HSE06 hybrid DFT gives an N vacancy near the interface of SiO2 on GaN(1-100) (6.2 Å into the GaN from interface 2, at a site bonded to 4 Ga) (remark: one site in one model; this method missed its lab check) a vertical charge transition level above the GaN VBM (charge 0 → -1) of 3.91 eV, a structural relaxation energy after vertical charging, q = 0 to q = -1 of 0.76 eV, a vertical charge transition level above the GaN VBM (charge -1 → 0) of 2.38 eV, a structural relaxation energy after vertical charging, q = -1 to q = 0 of 0.77 eV and a ΔQ (0/-1) of 3.2 amu^½ Å.
LAK on r2SCAN geometries predicts that a Ga atom (bonded to 4 O; 3.11 Å from the defect) at interstitial H (charge +1; as a hydroxyl; nearest metals In at 2.6 Å, Ga at 2.7 Å, Zn at 2.7 Å, Zn at 2.8 Å and Ga at 3.0 Å) in InGaZnO4 (amorphous) (remark: such values missed their lab check; a learned potential made the glass) has a ⁷¹Ga quadrupolar coupling constant C_Q of -12.1 MHz.
transition-state theory on HSE06-D3(BJ)//r2SCAN+rVV10 gives the reaction O-H* + Ru(tmm)(CO)3 → O-Ru(CO)3(tmm·H)* (Ru(tmm)(CO)3 = tricarbonyl(trimethylenemethane)ruthenium) at a full inhibitor layer of butylphosphonic acid (bound by BuPO3H2 + OH* → PC4H10O3* + H2O; 5.6 per nm²), less one molecule per cell, on Cu2O(100) with 5.6 bridging OH/nm² (model of native copper oxide) (1.43 nm² cell, gas at 10 Pa) (remark: not checked against measurements; from a constrained structure, not a true saddle; the final products' energy is unknown; the reference layer relaxed to a lower form; with estimated vibrations) a log10 of the net turnover frequency in s⁻¹ at 150 °C, neglecting competing reactions of -60.4, a log10 of the net turnover frequency in s⁻¹ at 250 °C, neglecting competing reactions of -49.0 and a log10 of the net turnover frequency in s⁻¹ at 350 °C, neglecting competing reactions of -41.3.
r2SCAN meta-GGA predicts that the point defect O_i in wolfram (#223) (under 1 bar of O2, if no compound forms) (remark: this method missed its lab check on heats of solution) has a base-10 logarithm of the solid solubility of oxygen at 400 °C in atoms per matrix atom of -2.5 and a base-10 logarithm of the solid solubility of oxygen at 800 °C in atoms per matrix atom of -3.4.
r2SCAN meta-GGA predicts that the point defect Si_P in gallium monophosphide has a number of unpaired electrons in the 0 charge state of 1, a number of unpaired electrons in the -1 charge state of 0.0 and an on-site magnetic moment of Si in the 0 charge state, integrated over the PAW sphere of 0.08 Bohr magnetons.
ωB97M-V//ωB97X-D3(BJ) predicts that gaseous IrCp (remark: the singlet is spin-contaminated, so the true gap may be twice this; strong spin-orbit coupling is left out) has an ES − ET of 25.5 kJ/mol.
transition-state theory on HSE06-D3(BJ)//r2SCAN+rVV10 predicts that the reaction Si(OH)(OtBu)3 → C12H27O4Si* + H* (by O-H scission, opening one of the surface's Si-O bonds; Si(OH)(OtBu)3 = tris(tert-butoxy)(hydroxy)silane) on methylated amorphous SiO2 with 2.8 Si-CH3/nm² and 1.4 OH/nm² (model of SiOCH) (1.45 nm² cell, gas at 10 Pa) (remark: r2SCAN+rVV10 missed its lab check on sticking probabilities; a lower path may exist; one patch of a glass that a learned potential made; the slab may have a lower form; with estimated vibrations) has a log10 of the rate constant from the adsorbed state in s⁻¹ at 250 °C of -2.3.
transition-state theory on r2SCAN+rVV10 predicts that HfCl4 adsorbed on a full inhibitor layer of butylphosphonic acid (bound by BuPO3H2 + OH* → PC4H10O3* + H2O; 4.7 per nm²), less one molecule per cell, on amorphous Ta2O5 with 4.7 OH per 100 Å² of surface (1.27 nm² cell) (remark: not checked against measurements; one patch of a glass that a learned potential made; the reference layer relaxed to a lower form; the slab has a lower form; with estimated vibrations) has an Arrhenius activation energy of molecular desorption at 250 °C of 1.67 eV, a log10 of the pre-exponential for desorption of the adsorbed molecule without reaction, in s⁻¹, at 250 °C of 17.5, a log10 of the molecular desorption rate constant in s⁻¹ at 150 °C of -2.4, a log10 of the molecular desorption rate constant in s⁻¹ at 250 °C of 1.4 and a log10 of the molecular desorption rate constant in s⁻¹ at 350 °C of 3.9.
r2SCAN+rVV10 gives TiO2 in the rutile structure with Al on 2 of the Ti sites and 1 O site left vacant in 16 formula units (lowest arrangement found, (101) film clamped to the lattice of RuO2, space group P1) (remark: not checked against measurements; the rutile cell can't hold a distortion that may lower it; for one orientation of the dopants) an effective coordination number of Ti of 5.6, a largest Ti displacement magnitude u_max from ideal positions of 0.40 Å and a largest O displacement magnitude u_max from ideal positions of 0.19 Å.
transition-state theory on HSE06-D3(BJ)//r2SCAN+rVV10 with a ωB97M-V cluster correction predicts that the etch step (*Si)SiH3 + *Ge-H → *Si + *Ge + SiH4(g) (SiH4 leaving, with a neighbour's H; once the site has reacted with 2 H2) on Si0.5Ge0.5(100)-(2×1), with one H on each dimer atom (at the Si that starts bonded to H at 1.48, H at 1.48, H at 1.49 and Si at 2.35 Å, whose 2.35 Å bond breaks, 1.22 nm² cell) (remark: r2SCAN+rVV10 missed its lab check on barriers; one random arrangement of the alloy) has a barrier-crossing rate constant at 25 °C, expressed as log10(k/s⁻¹) of -14.7, a barrier-crossing rate constant at 250 °C, expressed as log10(k/s⁻¹) of -2.1 and a barrier-crossing rate constant at 600 °C, expressed as log10(k/s⁻¹) of 4.6.
harmonic transition-state theory on r2SCAN+rVV10//rev-vdW-DF2 gives CH3(ads) → CH2(ads) + H(ads) on Al-terminated Al3Ta(110) (remark: the same calculation in rev-vdW-DF2 missed its lab check on barriers) a 200 °C forward rate constant, log10(k/s⁻¹) of -2.1, a 300 °C forward rate constant, log10(k/s⁻¹) of 0.3, a 400 °C forward rate constant, log10(k/s⁻¹) of 2.1 and a log10 of the reverse reaction rate per site in s⁻¹ at unit coverages and 300 °C of 6.1.
r2SCAN+rVV10 predicts that a 2-atom Ag cluster on Ru(0001), with a full layer of H in fcc hollows (unreacted with the surface) (remark: this method missed its lab check) has an energy of the heaped or upright form less the flat-lying form of 0.98 eV.
r2SCAN + transition-state theory gives H at an interstitial site in amorphous In-Zn oxide (In:Zn = 1:3 at. ratio) (153-atom sample no. 6) (remark: a learned potential made the glass; the activation energy is too high, to judge by measurements) a log₁₀ Dq (cm² s⁻¹), q = +1, at 100 °C of -22.3, a log₁₀ Dq (cm² s⁻¹), q = +1, at 200 °C of -17.9, a log₁₀ Dq (cm² s⁻¹), q = +1, at 300 °C of -15.0 and a log₁₀ Dq (cm² s⁻¹), q = +1, at 400 °C of -12.9.
LAK with a full core hole on r2SCAN geometries gives an O atom (of a hydroxyl; neighbours Ga at 1.89 Å (which has 4 O), Zn at 2.10 Å (4 O); H at 0.970 Å; 0.97 Å from the defect) at interstitial H (charge +1; as a hydroxyl; nearest metals Ga at 2.3 Å, Zn at 2.4 Å, Ga at 3.3 Å, Zn at 3.3 Å and Zn at 3.4 Å) in amorphous In-Ga-Zn oxide (In:Ga:Zn = 1:3:2) (remark: such values missed their lab check; a learned potential made the glass) a chemical shift of the O K absorption edge onset vs. the same atom with the defect absent of 1.44 eV and a centre-of-gravity shift of the O K-edge absorption spectrum with respect to the same atom in the defect-free cell of 0.62 eV.
rev-vdW-DF2 predicts that the reaction CH4* → CH3* + H* on Al/Ni-terminated NiAl(110) precovered with 8.5 CH3 per nm² (0.94 nm² cell) (remark: this method missed its lab check on clean surfaces' barriers; the barrier may be too high, as the path starts above the reactants' lowest state) has a reaction barrier measured from the adsorbed reactant of 2.31 eV, a reverse activation energy relative to the separately adsorbed products of 0.79 eV, an ETS − E(gas-phase reactant) of 2.17 eV and an ETS(covered) − ETS(clean), both relative to the gas phase of 0.93 eV.
rev-vdW-DF2 predicts that free-standing monolayer 1T-SnS2 has a calculated bandgap of 1.48 eV.